B1 TaC, antimony at the tantalum position, 1/27 substitution
functional: DFT (PBEsol)
density of states within about 0.4 eV of the Fermi level: 0.284 states/eV per atom

MgNiSi (space group P4/nmm, no. 129), aluminum at the nickel position, 1/8 substitution
functional: WC
density of states within about 0.4 eV of the Fermi level: 0.459 states/eV per atom

HfNbTa2C4 (space group P-1, no. 2)
functional: HSE06 hybrid DFT
density of states within about 0.4 eV of the Fermi level: 0.255 states/eV per atom

LaZnSi (space group I-4m2), neutral La interstitial, 30-atom cell
functional: DFT (PBEsol)
density of states within about 0.4 eV of the Fermi level: 0.456 states/eV per atom

purple plague (AuAl2), sodium at the aluminum position, 1/32 substitution
functional: r2SCAN+SOC
remark: doubtful
density of states within about 0.4 eV of the Fermi level: 0.313 states/eV per atom

Au3Cu (space group Pm-3m, no. 221), rhodium at the copper position, 1/8 substitution
functional: vdW-DF3-opt1
density of states within about 0.4 eV of the Fermi level: 0.351 states/eV per atom

Ni3Au2CuSn6 (space group P-31m, no. 162), neutral gold interstitial, supercell of 36 atoms
functional: DFT (PBEsol)
density of states within about 0.4 eV of the Fermi level: 0.410 states/eV per atom

A15 Nb3In, copper at the niobium position, 1/24 substitution
functional: HSE06 hybrid DFT
density of states within about 0.4 eV of the Fermi level: 0.772 states/eV per atom

B2 IrAl, scandium at the iridium position, dopant: Sc, 3.12%
functional: HSE06 hybrid DFT
density of states within about 0.4 eV of the Fermi level: 0.225 states/eV per atom

Mg3LaAl8 (space group P3m1), Ge substituting for Al (site 1 of 4), 4.17% Ge
functional: HISS
density of states within about 0.4 eV of the Fermi level: 0.326 states/eV per atom

HfN (space group P6_3/mmc, no. 194), neutral carbon at an interstitial site, supercell of 36 atoms
functional: HSEsol
density of states within about 0.4 eV of the Fermi level: 0.196 states/eV per atom

Y2AgNi3Ge4 (space group C222, no. 21), silicon at the germanium position (site 2 of 3), 1/12 substitution
functional: HSE06 hybrid DFT
density of states within about 0.4 eV of the Fermi level: 0.325 states/eV per atom

TaMoS2Se2 (space group Pmc2_1, no. 26)
functional: rVV10
density of states within about 0.4 eV of the Fermi level: 0.548 states/eV per atom

ordered MnCo4Al0.5In2.5 (space group P2/m, no. 10)
functional: DFT (PBEsol)
density of states within about 0.4 eV of the Fermi level: 0.815 states/eV per atom
spin polarisation near the Fermi level: 10.15 %
largest spin moment on one atom: 3.213 μB
energy of mixing from MnCo4In3 and MnCo4Al3 in the R-3m structure: 25.34 meV/atom

Ti6Ir7Al16 (space group Fm-3m, no. 225), zinc at the aluminum position (13-fold site), 1/16 substitution
functional: DFT-LDA
remark: doubtful
density of states within about 0.4 eV of the Fermi level: 0.604 states/eV per atom

NbMo3S7Se (space group Pm, no. 6), neutral selenium-on-molybdenum antisite defect (next to 6 S), supercell of 24 atoms
functional: rev-vdW-DF2
density of states within about 0.4 eV of the Fermi level: 0.232 states/eV per atom